DFT results

Formula, Space group, Case, Theory, Remark, Result
hexagonal La2O3, P-3m1, "Zr on La's site, in its lowest form at each charge", DD-r2SCAN, not checked against measurements, "lowest principal value of the defect elastic dipole, q = +1, Fermi energy at the valence-band maximum (expansion positive) -11.4 eV; intermediate principal value of the elastic dipole tensor (positive = expansive) for charge state +1, Fermi level at the VBM -9.3 eV; P1 in the +1 charge state for EF = Ev (elastic dipole principal values ordered P1 ≥ P2 ≥ P3, positive for dilatation of the crystal) -4.6 eV"
amorphous Al2O3 with 7.2 OH/nm², -, "reaction O-H* + MoO2Cl2 → O-MoO2Cl* + HCl at a full inhibitor layer of chlorotrimethylsilane (bound by SiMe3Cl + H* → SiC3H9* + HCl; 2.7 per nm²), less one molecule per cell,, 1.11 nm² periodic slab, gas held at 10 Pa", transition-state theory on rev-vdW-DF2//r2SCAN+rVV10, not checked against measurements; one patch of a glass that a learned potential made; the slab has a lower form; with estimated vibrations, "log10(net TOF / s⁻¹) at 250 °C, without competing reactions -1.7; log10(net TOF / s⁻¹) at 400 °C, without competing reactions -1.5; log10(net TOF / s⁻¹) at 550 °C, without competing reactions -1.3"
Lu adatom on Al-terminated L12 Al3Lu(110), -, most stable bulk-truncated termination, RPBE, the same calculation in r2SCAN missed its lab check on pure metals' adatoms; its lowest form is Lu on Al's site plus Al adatom; this ideal face wouldn't be stable in equilibrium, "Em (⊥ [001]) 0.98 eV; diffusion activation energy Q = E_f + Em across [001], stoichiometric crystal at 300 °C 1.65 eV; migration barrier across [001] relative to the lowest metastable state on the path 0.95 eV"
gaseous bis(cyclopentadienyl)dihydridotungsten (WCp2H2), -, "W atom (bonded to 2 H and 10 C), molecule in vacuo", r2SCAN ΔSCF on r2SCAN+rVV10 geometries, "its lab check passed, but lacked some of these elements; less sure for a transition metal in a compound", XPS chemical shift of W 4f7/2 vs. W bonded to 6 F in WF6(g) -8.78 eV; initial-state contribution to the W 4f7/2 core-level shift relative to W bonded to 6 F in gas-phase WF6 -7.34 eV; screening contribution to the W 4f7/2 binding energy shift with respect to W bound to 6 F atoms in gaseous WF6 -1.44 eV
the gas-phase dissociative ionization e⁻ + HfBr2 → HfBr⁺ + Br + 2 e⁻, -, -, CCSD(T)//ωB97X-D3(BJ), not checked against measurements, 0 K thermochemical threshold energy 11.51 eV
polar Pca2₁ Hf0.5Zr0.5O2 containing Ga on 6.25% of cation sites together with compensating O-site vacancies on 1.56% of O sites, -, "coherently strained (001) film, -3% biaxial, disorder represented by one Hf15Zr15Ga2O63 quasirandom cell, single ferroelectric domain, 1-axis long, 3-axis parallel to the fluorite-referenced polarization", r2SCAN+rVV10, functionals disagree widely, clamped-ion piezoelectric constant e33 0.64 C/m2; internal-strain contribution to the piezoelectric constant e33 -0.67 C/m2
pair of neutral B and Tl atoms in vacuum, -, lowest electronic state identified, scalar-relativistic r2SCAN, -, ε_HOMO(R = 0.2 Å) -7.07 eV; ε_HOMO(R = 0.25 Å) -6.98 eV; ε_HOMO(R = 0.3 Å) -6.62 eV; ε_HOMO(R = 0.35 Å) -6.30 eV; ε_HOMO(R = 0.4 Å) -6.16 eV; ε_HOMO(R = 0.45 Å) -6.10 eV
isolated slab with 8 metal-atom layers built from bulk non-polar Pbcn Hf0.5Zr0.5O2 in the (101) orientation, -, "clean slab, Hf and Zr on alternating planes, indexed to a 4.9 × 5.7 × 5.2 Å bulk cell", r2SCAN on r2SCAN+rVV10 geometries, not checked against measurements; it may have no barrier to the lower form; only metastable, surface energy γ (mean of both faces) 1.60 J/m^2; E_rel (reference: bulk monoclinic P21/c) 618.9 meV per cation; vacuum-level difference ΔE_vac between the two sides (absolute value) 0.92 eV
dissociation of Al(N(CH3)2)I2* into AlI2* and N(CH3)2* on Al-terminated γ-TiAl(110), -, -, harmonic transition-state theory on optB88-vdW//rev-vdW-DF2, the same calculation in rev-vdW-DF2 missed its lab check on barriers, log10 of the forward rate constant in s⁻¹ at 200 °C 5.4; log10 of the forward rate constant in s⁻¹ at 300 °C 6.8; log10 of the forward rate constant in s⁻¹ at 400 °C 7.8; log10 of the reverse reaction rate per site in s⁻¹ at unit coverages and 300 °C 8.6; common logarithm of the reaction probability per molecule striking the surface from the gas at 300 °C 0.0
GaInO4Zn, #10, "pair made of a Li atom occupying a Zn lattice site and a missing In atom (Li_{Zn}–v_{In}), ordered-cation cell, In site, coordination number 6 (O), d_avg = 2.19 Å, M = 2 μB (q = -2), M = 1 μB (q = -3)", r2SCAN + one-dimensional multiphonon theory with HSE06 coupling, "one charge is never the lowest (negative U); the pair isn't bound at some charges; from an extrapolated curve; near or past the s-wave limit, so it only shows fast capture; such values missed their lab check badly, and real capture can be far faster", "direct multiphonon hole capture cross-section at 300 K, charge state -3 2.8e-14 cm²"
F-terminated Si(100)-(2×1) (one F per dimer atom), -, "C atom (in C5H13AlO; bonded to 3 H and Al; one of 2 alike) of reacted AlMe2(OiPr) (turned into C5H13AlFO (with F from the slab, on Si)), areal coverage of 0.85 per square nanometer", r2SCAN on r2SCAN+rVV10 geometries, other products may be lower, "net Bader charge of the carbon atom in the ground state -0.78 e; C Bader charge (core-hole state, incl. hole charge) -1.35 e; extra electrons in the adsorbate's Bader volumes with the core hole relative to the ground state (overestimate of charge transfer) 0.10"
anatase O2Ti, -, "Al atom occupying a Ti lattice site (Al_{Ti}), charge +1, spin 1, about Cs symmetry, nucleus: Ti with 6 O at 1.85 to 2.28 Å, 2.06 Å from the atom with the most spin", r2SCAN on HSE06 geometries, "a lower, rearranged state exists; in a test radical the isotropic part was over 25% off the all-electron value", isotropic hyperfine parameter a for ⁴⁷Ti 4.24 MHz; ⁴⁷Ti anisotropic hyperfine coupling b (A∥ = a + 2b) -0.07 MHz
"amorphous mixed oxide of indium, gallium and zinc in the atomic proportions 5:1:3", -, "O atom (bonded to 3 In and 1 Zn; to 3 In without the defect; 3.63 Å from the defect) at an O vacancy holding one H (charge +1; as H on metal; the missing O was bonded to 2 In, 1 Ga and 1 Zn; nearest metals Ga at 2.0 Å, In at 2.3 Å, In at 2.5 Å, Zn at 2.5 Å and In at 3.4 Å)", HSE06 on r2SCAN geometries, "such values missed their lab check; a learned potential made the glass; the sign means little, as η is near 1", C_Q (e²qQ/h) of ¹⁷O -2.48 MHz
NNb2, #162, Ru diffusing interstitially, PBEsol on r2SCAN geometries, "not checked against measurements; a lower, disordered structure isn't counted", "migration barrier within the (001) plane 0.43 eV; activation energy for migration in three dimensions 1.38 eV; formation energy of the highest transition state for Ru migration, referenced to bulk Ru 6.51 eV"
AlBaGe, #187, r2SCAN lattice parameters and atomic positions, HSE, the lattice has imaginary phonons at 295 K in one or more functionals, ballistic conductance per unit area across the (0001) plane 0.222 ×10¹⁵ S/m²; ballistic conductance per unit area across the (10-10) plane 0.375 ×10¹⁵ S/m²; ballistic conductance per unit area across the (11-20) plane 0.370 ×10¹⁵ S/m²; ballistic conductance per unit area across the (10-11) plane 0.336 ×10¹⁵ S/m²
"zb-AlN:Ca,Ta with Ca on 4.17% and Ta on 2.08% of cation sites", -, "fully relaxed Al45Ca2TaN48 supercell, one special quasi-random structure", LDA, not checked against measurements, relative energy (wurtzite phase = 0) 64.3 meV per formula unit
NiO(s), Fm-3m, etch reaction NiO(s) + 2 Hacnac(g) → Ni(acnac)2(g) + H2O(g) (acnac = 4-iminopent-2-en-2-olate), HSE06-D3(BJ)//r2SCAN+rVV10, only r2SCAN+rVV10 has a lab check's verdict, energy of the overall reaction per atom removed 0.31 eV
clean (111) surface of copper, -, "surface Cu atom (bonded to 9 Cu, and to C of the adsorbate; 0.1 Å above the adsorbate-free surface's top heavy atom; one of 3 alike) beside reacted ZnMe2 (split into CH3Zn (on Cu) and CH3 (on Cu)), areal coverage of 1.14 per square nanometer", r2SCAN on r2SCAN+rVV10 geometries, other products may be lower, "net Bader charge of the copper atom in the ground state 0.13 e; Cu Bader charge (core-hole state, incl. hole charge) 0.63 e"
amorphous In-Ga-Zn oxide (In:Ga:Zn = 3:1:2), -, "O atom (bonded to 4 In; 3.14 Å from the defect) at an O vacancy holding one H (charge +1; as H on metal; the missing O was bonded to 3 In and 1 Zn; nearest metals Zn at 2.0 Å, In at 2.2 Å, In at 2.5 Å, In at 2.5 Å and In at 3.6 Å)", LAK on r2SCAN geometries, such values missed their lab check; a learned potential made the glass, C_Q (e²qQ/h) of ¹⁷O 2.46 MHz
wurtzite OZn, -, "Ga atom occupying a Zn lattice site (Ga_{Zn}), 1×10²⁰ cm⁻³ of defects in the +1 charge state, neglecting phonon-carrier scattering", HSE06 (partly with r2SCAN force constants) + T-matrix and Boltzmann transport, the same calculation in r2SCAN missed its lab check on dopants that give free carriers; the defect's scattering is probably a little low, lattice thermal conductivity perpendicular to the c axis at 300 K 49.5 W/m-K; phonon thermal conductivity parallel to the c-axis at T = 300 K 51.1 W/m-K
zincblende GeSi, -, "Zn atom occupying a Si lattice site (Zn_{Si}), ordered approximant, net defect charge -2 e, 1×10²⁶ defects/m³, e-ph scattering omitted", r2SCAN + T-matrix and Boltzmann transport, "this method missed its lab check on dopants that give free carriers; the real, disordered material conducts heat much less well", drop in κ_lat at T = 300 K 54 %; added lattice thermal resistivity Δ(1/κL) at 300 K 9.1 m K/kW
AlNi, #221, "phosphorus trapped by the aluminum vacancy, 8 Ni and 6 Al around P, counting Al vacancy formation relative to pure Al, P supplied by PH3 with loss of H2", PBEsol on rescaled r2SCAN geometries, not checked against measurements, energy of solution ΔE_sol (ZPE not included) 0.73 eV; solution energy including r2SCAN zero-point energy 0.54 eV
Al(CH3CH(CH2)CH3)Cl2 adsorbed on Al/Sc-terminated Al3Sc(111), -, -, detailed balance with unit sticking on r2SCAN+rVV10//rev-vdW-DF2, the same calculation in rev-vdW-DF2 missed its lab check on binding energies, log10 k_des (s⁻¹) at 200 °C -2.6; log10 k_des (s⁻¹) at 300 °C 0.9; log10 k_des (s⁻¹) at 400 °C 3.4
gaseous SnH2Me2, -, name: dihydridodimethyltin, ωB97M-V//ωB97X-D3(BJ), the ion is at best metastable, Sn 5p weight in the excess-electron MO of the relaxed anion 38 %; H 1s weight in the excess-electron MO of the relaxed anion 18 %; C 2p weight in the excess-electron MO of the relaxed anion 16 %; Sn 5s weight in the excess-electron MO of the relaxed anion 15 %; C 2s weight in the excess-electron MO of the relaxed anion 5 %; weight of the relaxed anion's excess-electron orbital outside the span of the occupied free-atom shells 8 %
amorphous In-Ga-Zn oxide (In:Ga:Zn = 4:2:3), -, "O atom (bonded to 3 In and 1 Zn; 3.01 Å from the defect) at an O vacancy holding one H (charge -1; as H on metal; the missing O was bonded to 1 In, 1 Ga and 2 Zn; nearest metals In at 1.4 Å, In at 2.1 Å, In at 2.1 Å, Zn at 3.0 Å and Ga at 3.4 Å)", LAK on r2SCAN geometries, "such values missed their lab check; a learned potential made the glass; metals trap two of the electrons, and in HSE06 such forms are almost never as stable as charge +1", C_Q (e²qQ/h) of ¹⁷O 1.84 MHz
the reaction TiI4* + Si* → TiI3* + SiI* on Si-terminated C54-TiSi2(111) precovered with 8.8 Si per nm², -, 1.36 nm² cell, harmonic transition-state theory on RPBE//rev-vdW-DF2, "may be too fast, as any rise to the separated fragments isn't counted", log10 of the forward rate constant in site⁻¹ s⁻¹ at 200 °C and unit coverages 4.4; log10 of the forward rate constant in site⁻¹ s⁻¹ at 300 °C and unit coverages 5.8; log10 of the forward rate constant in site⁻¹ s⁻¹ at 400 °C and unit coverages 6.7
"a 4-atom Al cluster on bare WC(0001), ending in W", -, unreacted with the surface, GGA-PBEsol, "the same calculation in r2SCAN+rVV10 missed its lab check; a larger cell may hold a lower, longer shape", energy of the heaped or upright form less the flat-lying form 1.66 eV
the reaction SiCl4* → SiCl3* + Cl* on Co/Si-terminated CoSi(100), -, -, r2SCAN+rVV10//rev-vdW-DF2, the same calculation in rev-vdW-DF2 missed its lab check; the slab's lower magnetic state isn't used, forward activation barrier from the adsorbed reactant 0.64 eV; apparent activation energy relative to the gas-phase reactant -0.10 eV
Ba in place of Al at the 180° domain wall on (10-10) in wurtzite AlN, -, "the zigzag inversion boundary IDB*, charge -1, one defect per 93 Å² of wall", r2SCAN on r2SCAN+rVV10 geometries, "not checked against measurements; a deeper place may be missing; uncorrected for its images' field, which can attract the wall", "binding energy between defect and domain wall, Eb > 0 for attraction 0.118 eV"
Ge-alloyed polar Pca2₁ Hf0.5Zr0.5O2 with Ge on 18.8% of cation sites, -, "cell relaxed to zero stress, single Hf13Zr13Ge6O64 SQS, lowest-energy polarization inversion path found with no imposed uniformity, 32 f.u.", r2SCAN+rVV10, the polar phase is strongly distorted, V/N_cation at the transition state 32.71 Å3; calculated band gap (at the transition state) 3.85 eV
clean (111) surface of rhodium, -, "C atom (bonded to H, N and C, and to Rh of the surface; one of 2 alike) of intact adsorbed pyridine, areal coverage of 1.01 per square nanometer", RPBE ΔSCF on r2SCAN+rVV10 geometries, not checked against measurements, "core-level C 1s binding-energy shift (relative to C bonded to H, N and C in gaseous pyridine, after adding the adsorbate-free surface's work function) -1.44 eV"
"TaN(100) (cubic, clean, distorted)", -, "surface Ta atom (bonded to 5 N, and to Cl of the adsorbate; 0.6 Å below the adsorbate-free surface's top heavy atom; one of 3 alike) beside reacted SiHCl3 (split into Cl2HSi (on Ta) and Cl (on Ta)), areal coverage of 0.65 per square nanometer", RPBE ΔSCF on r2SCAN+rVV10 geometries, "its lab check passed, but had no case like this; the thin slab distorts; the surface is metastable, as it has a lower form; the slab is probably too thin, so it may be 0.4 eV off; its calibration, in a metal, may not carry over; other products may be lower", Ta 4f7/2 core-electron binding energy (CEBE) from EF on a scale anchored to one measured line 23.88 eV